{"formula": "B1 P1 Pt6 Sr2", "sg": "R-3m, #166", "xc": "r²SCAN", "states at the Fermi level [per eV per atom]": 0.32}
{"formula": "Ce1 K3 Pu3 Se8", "sg": "R-3m, #166", "xc": "r2SCAN+rVV10", "states at the Fermi level [per eV per atom]": 0.90}
{"formula": "Mg3Ag12Zn", "sg": "P4/mmm", "xc": "r²SCAN", "states at the Fermi level [per eV per atom]": 0.25}
{"formula": "Au1 Cu1 Ga1", "sg": "P42/mmc, #131", "xc": "r²SCAN", "states at the Fermi level [per eV per atom]": 0.28}
{"formula": "Ag3 Al8 Ca3", "sg": "Immm, #71", "xc": "r²SCAN", "states at the Fermi level [per eV per atom]": 0.26}
{"formula": "La3 Sn12 Y1", "sg": "P4/mmm, #123", "xc": "r²SCAN", "states at the Fermi level [per eV per atom]": 0.64}
{"formula": "La1 Sr1 Zn4", "sg": "Imm2, #44", "xc": "r²SCAN", "states at the Fermi level [per eV per atom]": 0.83}
{"formula": "Cu1 Ir1 Nb1 Rh1", "sg": "F-43m, #216", "xc": "r²SCAN", "states at the Fermi level [per eV per atom]": 0.18}
{"formula": "La2Rh4ZnSn3", "sg": "P-4m2", "xc": "r²SCAN", "states at the Fermi level [per eV per atom]": 0.69}
{"formula": "Fr2CuBrCl3", "sg": "I4mm", "xc": "r2SCAN+rVV10", "states at the Fermi level [per eV per atom]": 0.12}
{"formula": "Au6 Ca1 Ga1", "sg": "P4/mmm, #123", "xc": "r²SCAN", "states at the Fermi level [per eV per atom]": 0.33}
{"formula": "Pt1 Te6 V2", "sg": "C2/m, #12", "xc": "r2SCAN+rVV10", "states at the Fermi level [per eV per atom]": 0.61}
{"formula": "Ag1 Pd1 Pt2 Sc4", "sg": "R-3m, #166", "xc": "r²SCAN", "states at the Fermi level [per eV per atom]": 0.56}
{"formula": "Pd1 Pt1 V6", "sg": "Pm-3, #200", "xc": "r²SCAN", "states at the Fermi level [per eV per atom]": 0.98}
{"formula": "Cu1 Hf2 In1", "sg": "I4/mmm, #139", "xc": "r²SCAN", "states at the Fermi level [per eV per atom]": 0.54}
{"formula": "Ir2 Mg5", "sg": "P63/mmc, #194", "xc": "r²SCAN", "states at the Fermi level [per eV per atom]": 0.38}